Simulation summary

- monoclinic HfO2, In_Hf–C_O pair, charge-state-specific ground-state geometry: HSE (remark: the supercell may bias an open shell's anisotropy; not checked against measurements) slope of the formation energy with tensile biaxial strain in the (001) plane (charge 0) -100 meV/%, slope of the formation energy with tensile strain under uniaxial stress along [100] (charge 0) -76 meV/%
- cuprite Cu2O, N_O–N_O pair, charge-state-specific ground-state geometry: DD-r2SCAN (remark: the spin is unsure; the supercell may bias an open shell's anisotropy; not checked against measurements) slope of the formation energy with tensile biaxial strain in the (001) plane (charge +1, Fermi level at the valence band top, minimum over orientations) -42 meV/%, slope of the formation energy with tensile biaxial strain in the (001) plane (charge +1, Fermi level at the valence band top, maximum over orientations) 58 meV/%, slope of the formation energy with tensile strain under uniaxial stress along [110] (charge +1, Fermi level at the valence band top, minimum over orientations) -12 meV/%, slope of the formation energy with tensile strain under uniaxial stress along [110] (charge +1, Fermi level at the valence band top, maximum over orientations) 16 meV/%
- α-quartz GeO2 [P3121], Al on Ge's site next to N on O's site, in its lowest form at each charge: r²SCAN (remark: the supercell may bias an open shell's anisotropy; depends on the cell's size; not checked against measurements) slope of the formation energy with tensile biaxial strain in the (001) plane (charge +1, Fermi level at the valence band top) -43 meV/%, slope of the formation energy with tensile strain under uniaxial stress along [100] (charge +1, Fermi level at the valence band top, minimum over orientations) -38 meV/%, slope of the formation energy with tensile strain under uniaxial stress along [100] (charge +1, Fermi level at the valence band top, maximum over orientations) 30 meV/%
- corundum (Al2O3), N_O–Hf_Al pair, charge-state-specific ground-state geometry: HSE (remark: the supercell may bias an open shell's anisotropy; not checked against measurements) slope of the formation energy with tensile biaxial strain in the (001) plane (charge +1, Fermi level at the valence band top) -256 meV/%, slope of the formation energy with tensile strain under uniaxial stress along [100] (charge +1, Fermi level at the valence band top, minimum over orientations) -108 meV/%, slope of the formation energy with tensile strain under uniaxial stress along [100] (charge +1, Fermi level at the valence band top, maximum over orientations) -81 meV/%
- β-Ga2O3 [C2/m], Li_Ga–Fe_Ga pair, charge-state-specific ground-state geometry: HSE (remark: the supercell may bias an open shell's anisotropy; not checked against measurements) slope of the formation energy with tensile biaxial strain in the (001) plane (charge 0) 23 meV/%, slope of the formation energy with tensile strain under uniaxial stress along [100] (charge 0) 28 meV/%
- MgO [Fm-3m], V_Mg–Al_Mg pair, charge-state-specific ground-state geometry: HSEsol (remark: the supercell may bias an open shell's anisotropy; not checked against measurements) slope of the formation energy with tensile biaxial strain in the (001) plane (charge 0, minimum over orientations) 36 meV/%, slope of the formation energy with tensile biaxial strain in the (001) plane (charge 0, maximum over orientations) 47 meV/%, slope of the formation energy with tensile strain under uniaxial stress along [110] (charge 0, minimum over orientations) 3 meV/%, slope of the formation energy with tensile strain under uniaxial stress along [110] (charge 0, maximum over orientations) 30 meV/%
- quartz (SiO2) [P3_221], S_O–B_Si pair, charge-state-specific ground-state geometry: DD-r2SCAN (remark: the supercell may bias an open shell's anisotropy; not checked against measurements) slope of the formation energy with tensile biaxial strain in the (001) plane (charge 0) -70 meV/%, slope of the formation energy with tensile strain under uniaxial stress along [100] (charge 0, minimum over orientations) -84 meV/%, slope of the formation energy with tensile strain under uniaxial stress along [100] (charge 0, maximum over orientations) 13 meV/%
- fluorite CaF2, V_F–O_F pair, charge-state-specific ground-state geometry: DD-r2SCAN (remark: the supercell may bias an open shell's anisotropy; not checked against measurements) slope of the formation energy with tensile biaxial strain in the (001) plane (charge +1, Fermi level at the valence band top, minimum over orientations) -28 meV/%, slope of the formation energy with tensile biaxial strain in the (001) plane (charge +1, Fermi level at the valence band top, maximum over orientations) -25 meV/%, slope of the formation energy with tensile strain under uniaxial stress along [110] (charge +1, Fermi level at the valence band top, minimum over orientations) -15 meV/%, slope of the formation energy with tensile strain under uniaxial stress along [110] (charge +1, Fermi level at the valence band top, maximum over orientations) 2 meV/%
- rhombohedral LaAlO3, H_i–Ca_La pair, charge-state-specific ground-state geometry: HSEsol (remark: rough, as the host's stress is far from linear; the supercell may bias an open shell's anisotropy; not checked against measurements) slope of the formation energy with tensile biaxial strain in the (001) plane (charge +1, Fermi level at the valence band top) -58 meV/%, slope of the formation energy with tensile strain under uniaxial stress along [100] (charge +1, Fermi level at the valence band top, minimum over orientations) -57 meV/%, slope of the formation energy with tensile strain under uniaxial stress along [100] (charge +1, Fermi level at the valence band top, maximum over orientations) 23 meV/%
- Si2N2O [Cmc21], Al on Si's site next to B on Si's site, in its lowest form at each charge: r²SCAN (remark: the supercell may bias an open shell's anisotropy; not checked against measurements) slope of the formation energy with tensile biaxial strain in the (001) plane (charge +1, Fermi level at the valence band top) 103 meV/%, slope of the formation energy with tensile strain under uniaxial stress along [100] (charge +1, Fermi level at the valence band top) 32 meV/%